Calculated properties

When a Zr dopant on a Ti site in Ti$_2$Te (I4/mmm) (substitution level 1/18) is calculated with r²SCAN-L, the electronic DOS in a window of about ±0.4 eV centered on the Fermi energy is 0.893 states/eV per atom. We ran r²SCAN+SOC on a Pt dopant on a Pd site in GaPdLa (P-6m2) (5.56% Pt doping) and found that its electronic DOS in a window of about ±0.4 eV centered on the Fermi energy is 0.718 states/eV per atom. We ran HSE06 on a Ni dopant on a Cu site in Cu$_4$PtTa (F-43m) (substitution level 1/16) and found that its electronic DOS in a window of about ±0.4 eV centered on the Fermi energy is 0.340 states/eV per atom. When an Al dopant on a Zn site in Zn$_2$NiIr$_2$FeTa$_2$ (P-4m2) (substitution level 1/8) is calculated with PBEsol, the electronic DOS in a window of about ±0.4 eV centered on the Fermi energy is 0.474 states/eV per atom. We ran PBEsol on Hf substituting for Zr (next to 4 Sc and 8 Zr) in Sc4Zr5 (I4/mmm) (1 in 15) and found that its electronic DOS in a window of about ±0.4 eV centered on the Fermi energy is 1.369 states/eV per atom. We ran r²SCAN+SOC on a Sn dopant on an Al site in AlRuZr (P31m) (substitution level 1/9) and found that its electronic DOS in a window of about ±0.4 eV centered on the Fermi energy is 0.629 states/eV per atom. When a neutral Cu vacancy in Heusler HfCu2Al (Fm-3m) (32-atom cell) is calculated with GAM, the electronic DOS in a window of about ±0.4 eV centered on the Fermi energy is 0.298 states/eV per atom. We ran HSE06 on TaMoSiC3 (P3m1) and found that its electronic DOS in a window of about ±0.4 eV centered on the Fermi energy is 0.334 states/eV per atom. We ran r2SCAN on Mn substituting for Fe (site 2 of 4) in Hf3Fe8Sn (Cm) (1 in 24) and found that its electronic DOS in a window of about ±0.4 eV centered on the Fermi energy is 0.559 states/eV per atom, its electron spin polarization in an energy window around E$_F$ is -6.68 %, its net spin magnetization integrated over the cell is 45.47 μB and its largest local spin magnetic moment μ$_{spin}$ is 2.355 μB. We ran MVS on a Nb dopant on a Fe site in Heusler FeCo$_2$Si (substitution level 1/8) and found that its electronic DOS in a window of about ±0.4 eV centered on the Fermi energy is 0.313 states/eV per atom, its net spin magnetization integrated over the cell is 44.92 μB and its largest local spin magnetic moment μ$_{spin}$ is 3.120 μB. We ran r2SCAN on a neutral vacancy on the Ag sublattice in AgMgF$_4$ (P2$_1$/c) (24-atom simulation cell) (remark: doubtful: the average over energy may be far from the value at the Fermi level itself, and can even change the other way) and found that its electronic DOS in a window of about ±0.4 eV centered on the Fermi energy is 0.246 states/eV per atom. We ran HSE06 on Ni$_3$Ta$_2$Ge (P6$_3$/mmc) and found that its electronic DOS in a window of about ±0.4 eV centered on the Fermi energy is 0.901 states/eV per atom. When AgCu$_{17}$Au$_{18}$ (R3m) is calculated with r²SCAN+rVV10, the electronic DOS in a window of about ±0.4 eV centered on the Fermi energy is 0.298 states/eV per atom. We ran HSE06 on a neutral vacancy on the Ti sublattice (site 3 of 4) in ZnTi$_8$Sb$_2$ (P-1) (33-atom simulation cell) (remark: doubtful: the average over energy may be far from the value at the Fermi level itself, and can even change the other way) and found that its electronic DOS in a window of about ±0.4 eV centered on the Fermi energy is 0.737 states/eV per atom. We ran HISS on an Ir dopant on a Rh site in RhTiSc (P4/nmm) (substitution level 1/8) and found that its electronic DOS in a window of about ±0.4 eV centered on the Fermi energy is 0.428 states/eV per atom. When Bi substituting for Te (site 1 of 2) in Pt5S2Se6Te2 (P1) (1 in 4) is calculated with HLE17, the electronic DOS in a window of about ±0.4 eV centered on the Fermi energy is 0.292 states/eV per atom. We ran LDA on a neutral Rh vacancy in Mo2IrRh (Pmm2) (32-atom cell) and found that its electronic DOS in a window of about ±0.4 eV centered on the Fermi energy is 0.811 states/eV per atom. When Sn$_2$InMg$_9$ (P4/mmm) is calculated with optB86b-vdW (remark: doubtful), the electronic DOS in a window of about ±0.4 eV centered on the Fermi energy is 0.363 states/eV per atom. We ran HSE06 on Bi substituting for In in D019 Ti3In (P63/mmc) (1 in 6) and found that its electronic DOS in a window of about ±0.4 eV centered on the Fermi energy is 0.640 states/eV per atom. When Cu$_3$Ni$_3$Ti$_2$ (R32) is calculated with PBEsol, the electronic DOS in a window of about ±0.4 eV centered on the Fermi energy is 0.463 states/eV per atom. When Cu$_3$Mg$_2$P (P6$_3$/mmc) is calculated with HISS, the electronic DOS in a window of about ±0.4 eV centered on the Fermi energy is 0.134 states/eV per atom. When Pt substituting for Co in MgLaCoAl2 (P4/mmm) (1 in 8) is calculated with r²SCAN+rVV10, the electronic DOS in a window of about ±0.4 eV centered on the Fermi energy is 0.390 states/eV per atom. When Ta substituting for Sc in ScAg2Sb (P4/mmm) (1 in 8) is calculated with AM05, the electronic DOS in a window of about ±0.4 eV centered on the Fermi energy is 0.355 states/eV per atom. When MgScNb2N4 (P2/m) is calculated with HSE06, the electronic DOS in a window of about ±0.4 eV centered on the Fermi energy is 0.286 states/eV per atom.